| crystal | space group | case | theory | remark | result |
|---|---|---|---|---|---|
| GeSb2Se4 | - | two-dimensional structure, uniaxial ΔL/L0 = -1% along the in-plane direction orthogonal to a shortest lattice vector | rev-vdW-DF2 | doubtful | ionization potential 5.01 eV |
| W2GeSi3 | Cm | (001)-plane biaxial strain: -1.2% | AM05 | - | density of states within about 0.2 eV of the Fermi energy 0.113 states/eV per atom |
| Al2Ga3As5 | R3m | - | DFT-r2SCAN | - | directional harmonic mean hole mass ⟨1/mh*⟩⁻¹ 0.176 m_e |
| InAlP2 | P-4m2 | -0.5% uniaxial strain along [001] | SevenNet-0 (machine-learned potential) | - | volume per atom 23.4 Å3/atom |